Computed values

crystal, space group, theory, remark, ΔE (vs. P-6m2 phase) [meV per atom]
1T-TaS2, -, HSE06+D3(BJ), doubtful: it includes the strain energy of another functional's geometry, 32.96
RbKHgSb, F-43m, PET-OMAD-S (machine-learned potential), -, 48.48